DFT results

compound, system, method, remark, result
"As-substituted InGaZnO4 (R3m, 11.1% of the Zn sublattice, 1.4×10²¹ cm⁻³)", "crystal with separate Ga and Zn layers, periodic neutral impurities, cell held at the host r2SCAN lattice, point group 1 at the dopant, SOC neglected", HSE06 on r2SCAN geometries, "not checked against measurements; another form is close in energy, and other methods may prefer it; one dopant per cell can't show mixed charge states", number of free electrons donated by each dopant atom 1
AlP (F-43m) with Ge on 3.12% of the Al sites (7.6×10²⁰ cm⁻³), "periodic array of neutral dopants, at the undoped r2SCAN lattice, no spin-orbit coupling", TASK on r2SCAN geometries, "not checked against measurements; one dopant per cell can't show mixed charge states; dopant states pin the Fermi level, so the carrier count is an estimate", number of free electrons donated by each dopant atom 0.17
ZnTe (F-43m) with a substitutional bromine concentration of 1.1×10²¹ cm⁻³ (6.25% of the tellurium sublattice), "regular array of uncharged dopant atoms, r2SCAN+rVV10-optimized cell of the undoped host, spin-orbit effects omitted", TASK on r2SCAN geometries, not checked against measurements, number of free electrons donated by each dopant atom 1
GaP (F-43m) with S on 1.56% of the P sites (3.9×10²⁰ cm⁻³), "periodic array of neutral dopants, at the undoped r2SCAN lattice, no spin-orbit coupling", r²SCAN, not checked against measurements, number of free electrons donated by each dopant atom 1
rutile GeO2 (P42/mnm) with F on 2.08% of the O sites (1.5×10²¹ cm⁻³), "periodic array of neutral dopants, at the undoped r2SCAN lattice, no spin-orbit coupling", HSE06 on r2SCAN geometries, not checked against measurements, number of free electrons donated by each dopant atom 1; computed Eg (undoped host) 3.720 eV
"Ge-substituted α-Ga2O3 (R-3c) ([Ge] = 2.6×10²¹ cm⁻³, 6.25% of Ga sites)", "without spin-orbit coupling, periodic arrangement of neutral dopant atoms, undoped bulk r2SCAN cell dimensions", r²SCAN, not checked against measurements, number of free electrons donated by each dopant atom 1
2H-MoS2 (P63/mmc) with Re on 4.17% of the Mo sites (7.7×10²⁰ cm⁻³), "bulk layered crystal, periodic array of neutral dopants, at the undoped r2SCAN+rVV10 lattice, no spin-orbit coupling", r2SCAN on r2SCAN+rVV10 geometries, not checked against measurements, number of free electrons donated by each dopant atom 1
"germanium-doped cubic BN (space group F-43m), 1.56% B-site substitution, 1.3×10²¹ cm⁻³", "without spin-orbit coupling, periodic arrangement of neutral dopant atoms, undoped bulk r2SCAN cell dimensions", TASK on r2SCAN geometries, not checked against measurements, number of free electrons donated by each dopant atom 1
crystalline InAlP2 (P-4m2) with 6.8×10²⁰ cm⁻³ of Si impurities at 6.25% In-site occupancy, "periodically doped ordered alloy, neutral impurities, r2SCAN cell parameters from before doping, excluding SOC", TASK on r2SCAN geometries, not checked against measurements, number of free electrons donated by each dopant atom 1
cubic ZnS (F-43m) with Cl on 6.25% of the S sites (1.6×10²¹ cm⁻³), "periodic array of neutral dopants, at the undoped r2SCAN lattice, no spin-orbit coupling", TASK on r2SCAN geometries, not checked against measurements, number of free electrons donated by each dopant atom 1
cubic SrTiO3 (Pm-3m) with Sb on 12.5% of the Ti sites (2.1×10²¹ cm⁻³), "periodic array of neutral dopants, at the undoped r2SCAN lattice, no spin-orbit coupling", TASK on r2SCAN geometries, not checked against measurements; forms that distort the whole host were lower, number of free electrons donated by each dopant atom 1
BAs (F-43m) with a substitutional tin concentration of 1.1×10²¹ cm⁻³ (3.12% of the boron sublattice), "without spin-orbit coupling, periodic arrangement of neutral dopant atoms, undoped bulk r2SCAN cell dimensions", HSE06 on r2SCAN geometries, not checked against measurements, number of free electrons donated by each dopant atom 1; computed Eg (undoped host) 1.820 eV
ZnO:Mo (P6₃mc) with [Mo] = 5.9×10²⁰ cm⁻³ (1.39% of Zn sites), "ordered doping, neutral 3m-symmetry centers, lattice parameters constrained to undoped r2SCAN values, excluding spin-orbit coupling", TASK on r2SCAN geometries, not checked against measurements; one dopant per cell can't show mixed charge states, number of free electrons donated by each dopant atom 2
InGaZnO4 (R3m) with Br on 6.25% of the O sites (3.1×10²¹ cm⁻³), "crystal with Ga and Zn in separate layers, periodic array of neutral dopants, site beside 1 Ga and 3 Zn, at the undoped r2SCAN lattice, site symmetry 3m, no spin-orbit coupling", TASK on r2SCAN geometries, not checked against measurements; the structure may be peculiar to so small a cell, number of free electrons donated by each dopant atom 1
crystalline GaAlAs2 (P-4m2) with 6.8×10²⁰ cm⁻³ of Se impurities at 3.12% As-site occupancy, "periodically doped ordered alloy, neutral impurities, r2SCAN cell parameters from before doping, excluding SOC", HSE06 on r2SCAN geometries, not checked against measurements, number of free electrons donated by each dopant atom 1; computed Eg (undoped host) 1.825 eV
InGaZnO4 (R3m) with W on 4% of the Ga sites (4.9×10²⁰ cm⁻³), "crystal with Ga and Zn in separate layers, periodic array of neutral dopants, at the undoped r2SCAN lattice, site symmetry 3m, no spin-orbit coupling", LAK on r2SCAN geometries, "not checked against measurements; another form is close in energy, and other methods may prefer it; one dopant per cell can't show mixed charge states", number of free electrons donated by each dopant atom 1
BP (F-43m) with a substitutional carbon concentration of 2.7×10²¹ cm⁻³ (6.25% of the boron sublattice), "without spin-orbit coupling, periodic arrangement of neutral dopant atoms, undoped bulk r2SCAN cell dimensions", LAK on r2SCAN geometries, not checked against measurements, number of free electrons donated by each dopant atom 1
BP (F-43m) with a substitutional selenium concentration of 2.7×10²¹ cm⁻³ (6.25% of the phosphorus sublattice), "without spin-orbit coupling, periodic arrangement of neutral dopant atoms, undoped bulk r2SCAN cell dimensions", TASK on r2SCAN geometries, not checked against measurements, number of free electrons donated by each dopant atom 1
InAlP2 (P-4m2) with S on 6.25% of the P sites (1.4×10²¹ cm⁻³), "ordered alloy, periodic array of neutral dopants, at the undoped r2SCAN lattice, no spin-orbit coupling", LAK on r2SCAN geometries, not checked against measurements, number of free electrons donated by each dopant atom 1
tin-doped BAs (F-43m) with a dopant concentration of 5.7×10²⁰ atoms/cm³ (1.56% of the boron replaced), "without spin-orbit coupling, periodic arrangement of neutral dopant atoms, undoped bulk r2SCAN cell dimensions", HSE06 on r2SCAN geometries, not checked against measurements, number of free electrons donated by each dopant atom 1; computed Eg (undoped host) 1.821 eV
ZnO (space group P63mc) doped with 1.2×10²¹ cm⁻³ Ce (2.78% of the Zn sublattice), "periodic charge-neutral dopants, lattice of the undoped crystal from r2SCAN, site point group m, no spin-orbit coupling", HSE06 on r2SCAN geometries, "not checked against measurements; another form is close in energy, and other methods may prefer it; one dopant per cell can't show mixed charge states", number of free electrons donated by each dopant atom 1
crystalline InGaZnO4 (R3m) containing 7.7×10²⁰ cm⁻³ of substitutional B on 6.25% of the Zn positions, "crystalline, Ga and Zn in distinct layers, ordered neutral dopants, lattice constants fixed at pristine r2SCAN values, dopant site symmetry m, SOC neglected", r²SCAN, "not checked against measurements; another form is close in energy, and other methods may prefer it", number of free electrons donated by each dopant atom 1
"Br-substituted InGaZnO4 (R3m, 2.78% of the O sublattice, 1.4×10²¹ cm⁻³)", "Ga and Zn in separate layers, periodic neutral dopants, site beside 1 Ga and 3 Zn, undoped r2SCAN lattice, site symmetry m, no SOC", LAK on r2SCAN geometries, not checked against measurements, number of free electrons donated by each dopant atom 1
AlP (F-43m) with Se on 3.12% of the P sites (7.6×10²⁰ cm⁻³), "periodic array of neutral dopants, at the undoped r2SCAN lattice, no spin-orbit coupling", HSE06 on r2SCAN geometries, not checked against measurements, number of free electrons donated by each dopant atom 1; computed Eg (undoped host) 2.285 eV